First-principles data

According to r2SCAN, Cr3Fe3BeGe2 (P-62m) has a maximum local magnetic moment of 2.88 μ_B, a spontaneous magnetization of 0.00 T, an absolute spin polarisation at the Fermi level of 0.00 % and an energy by which FM order is favored over the best competing order of -49.9 meV per magnetic atom.

At the r2SCAN+rVV10 level, Mg2Ti(CN2)N2 (P-3m1) shows a theoretical density of 3.43 g/cm3, a ΔE vs. competing phases of 30 meV per atom and a crystal binding energy relative to isolated atoms of 5.61 eV atom⁻¹.